First-principles data

Task: estimate the r2SCAN meta-GGA result for MnP3Pt7Sr2 (space group I-4m2, #119).
Answer: ρλ along the worst axis 149 ×10⁻¹⁶ Ω m² and charge-current spin polarization P_j 31 %

Task: estimate the r2SCAN meta-GGA result for Pd4PtTa (space group C2/m, #12).
Answer: ρλ along the worst axis 12.7 ×10⁻¹⁶ Ω m²

Q: What does r2SCAN meta-GGA give for Pd2RuSc3 (space group P4/mmm, #123)?
A: The ρλ along the worst axis is 15.0 ×10⁻¹⁶ Ω m².

Q: What does r2SCAN+rVV10 give for Y6Au2TeSe3 (space group C2/m)?
A: The ρλ along the worst axis is 41.4 ×10⁻¹⁶ Ω m².

Q: What does r2SCAN meta-GGA give for NbPd2Pt (space group I4/mmm, #139)?
A: The ρλ along the worst axis is 19.0 ×10⁻¹⁶ Ω m².

Task: estimate the r2SCAN meta-GGA result for AlCo2Mg2 (space group Immm, #71).
Answer: ρλ along the worst axis 33.0 ×10⁻¹⁶ Ω m²

Q: What does r2SCAN meta-GGA give for Ca4Ni2Zn3 (space group C2/m, #12)?
A: The ρλ along the worst axis is 27.0 ×10⁻¹⁶ Ω m².

Q: What does r2SCAN meta-GGA give for YZn (space group Cmcm, #63)?
A: The ρλ along the worst axis is 24.5 ×10⁻¹⁶ Ω m² and the charge-current spin polarization P_j is 10 %.

Q: What does r2SCAN meta-GGA give for Ag2Al2Zn3 (space group C2/m, #12)?
A: The ρλ along the worst axis is 15.5 ×10⁻¹⁶ Ω m².

Q: What does r2SCAN+rVV10 give for Au2PdTe6 (space group P-31m, #162)?
A: The ρλ along the worst axis is 13.0 ×10⁻¹⁶ Ω m².

Q: What does r2SCAN meta-GGA give for CaPt2Zn5 (space group Immm, #71)?
A: The ρλ along the worst axis is 12.4 ×10⁻¹⁶ Ω m².

Task: estimate the r2SCAN meta-GGA result for Ca2Pd4SbSn3 (space group P-4m2, #115).
Answer: ρλ along the worst axis 52.7 ×10⁻¹⁶ Ω m²

Task: estimate the r2SCAN meta-GGA result for CuIrPt2 (space group Cmmm, #65).
Answer: ρλ along the worst axis 7.39 ×10⁻¹⁶ Ω m²

Task: estimate the r2SCAN meta-GGA result for Ge2LaRu2 (space group I4/mmm, #139).
Answer: ρλ along the worst axis 26.9 ×10⁻¹⁶ Ω m²

Task: estimate the r2SCAN meta-GGA result for Hf4GaAlC2 (space group P-6m2).
Answer: ρλ along the worst axis 59.2 ×10⁻¹⁶ Ω m²

Q: What does r2SCAN meta-GGA give for Al2Ni9Sc (space group P4/mmm, #123)?
A: The ρλ along the worst axis is 21.6 ×10⁻¹⁶ Ω m² and the charge-current spin polarization P_j is 10 %.